When a (010)-oriented surface of orthorhombic Ir6Zn5Ge (iridium zinc germanide) (#65) (6.4 Å film) is calculated with PBEsol, the vacuum work function is 5.06 eV.